Crystal & Space group & System & Method & Remark & Average work function of the top and bottom surfaces [eV] \\
\hline
iridium & Fm$\bar{3}$m & substrate-free layer, 0.77 nm thick, parallel to the (100) plane, 4 atomic layers, with 6.7 F atoms/nm² adsorbed in an ordered layer on the top face & r²SCAN & this method missed its lab check on elements' work functions & 6.00 \\
nickel monosilicide & Pnma & substrate-free layer, 1.17 nm thick, parallel to the (010) plane, 7 atomic layers, with 3.5 N atoms/nm² adsorbed in an ordered layer on the top face & RPBE on rescaled r²SCAN geometries & this method missed its lab check on elements' work functions & 4.58 \\